Computed values

r2SCAN gives Pd3InSb2 [Cmcm, No. 63] an average volume per atom of 20.3 Å³ per atom.

r2SCAN+rVV10 predicts that Sr8Mn15CdSb16 [Cm] has a heat of formation of -0.66 eV atom⁻¹.

r2SCAN+U+rVV10 predicts that In2V2O7 [C2/m] (remark: the magnetic order is undecided) has a site magnetic moment (max.) of 0.85 Bohr magnetons, a magnetization of 0.16 T and an energy by which FM order is favored over the best competing order of 0.0 meV per magnetic atom.

the study of adsorption in HSE06+D4 (starting from r2SCAN+rVV10's structures) predicts that inverse perovskite La3InO (111) has an adsorption energy of oxygen from HSE06 with the D4 dispersion correction of -3.65 eV.

r2SCAN gives a dilute Ni solute in MnFe6Co5 [Cmmm] a dissolution energy of nickel of -0.74 eV, a Ni dissolution enthalpy under solute-saturated conditions of -0.29 eV and a V(cell with one Ni solute) − V(pristine cell) of -2.0 Å^3.

RPBE predicts that AgAuZn2 (110) [Fm-3m, No. 225] has an adsorption energy of atomic hydrogen at the GGA-RPBE level of 0.28 eV, a RPBE adsorption energy of OH of -0.08 eV and a ΔE(*H) − ΔE(*OH) (GGA-RPBE) of 0.36 eV.

DD-r2SCANH predicts that CaO3 [Aea2, No. 41] has a lowest direct band-to-band transition energy minus band gap in DD-r2SCANH of 0.00 eV.

the Bethe-Salpeter equation (on r2SCAN's bands) gives Ga17SbO18(AsO4)6 [P1, No. 1] a lowest singlet exciton binding energy from the Bethe–Salpeter equation of 0.380 eV and a singlet–triplet energy gap ΔE_ST of 94.4 meV.

r2SCAN gives SnSb2Te3 [P3m1, No. 156] a shear modulus of 18 GPa and a modulus of elasticity in tension of 45 GPa.

Experimentally, PtTe2 (P-3m1) has a formation enthalpy of -14 kcal/mol (298 K). r2SCAN+rVV10 gives PtTe2 [P-3m1] (no spin) a heat of formation of -0.43 eV atom⁻¹.

r2SCAN predicts that MgPd5Te [P4/mmm, No. 123] has an average volume per atom of 17.0 Å³ per atom.

derived from the study of a defect (r2SCAN, against HSE06's band edges), and from the study of self-trapping (r2SCAN, with the carrier's self-interaction removed) gives Rb2LiPO4 [Cmc21] an energy change on substituting a proton for a hole of -0.31 eV.

r2SCAN predicts that Y2S [R-3m] has a magnetization M of 0.00 μB per atom.

PET-MAD gives FeB-type ZrGe (210) an adsorption energy of intact H2 from a machine-learned potential, with geometries optimized by the same potential of -0.43 eV.

r2SCAN predicts that the (111) surface of Pd6CuSb [C2/m] has a work function φ of 4.81 eV.

PBEsol gives Ni5B2 [C2/c, No. 15] a bulk modulus B of 256 GPa.

r2SCAN+rVV10 gives Bi2AsS2 [C2/m, No. 12] a shear modulus of 23 GPa and a modulus of elasticity in tension of 57 GPa.

PBEsol gives Sc3AsS [Pnma] a bulk modulus B of 100 GPa.

r2SCAN predicts that the N interstitial in LaIrO3 [Pnma, No. 62] has an E_bind (single N interstitial) of -3.12 eV, a partial atomic volume of a single added N atom of 11.3 Å^3 and a change in the cell's net magnetic moment due to a single nitrogen interstitial of 1 Bohr magnetons.

r2SCAN+rVV10 predicts that Cd3Te2S [P3m1, No. 156] has a shear modulus of 14 GPa and a modulus of elasticity in tension of 38 GPa.

r2SCAN+rVV10 predicts that AuIrTe4 [P2/m, No. 10] has a ΔE for the lowest-energy site swap of two unlike atoms of 1.31 eV.

r2SCAN predicts that Ni7Si16As (311) [Fm-3m, No. 225] (non-spin-polarized) has an E_surf of 0.96 J/m2.

the study of a defect (r2SCAN+rVV10, against HSE06's band edges) gives a Si-on-Te substitution in hexagonal CdTe a defect formation energy at mid-gap under the most favorable growth conditions of 2.41 eV.

r2SCAN predicts that Y2Si [Cmcm, No. 63] has a shear modulus of 38 GPa and a modulus of elasticity in tension of 96 GPa.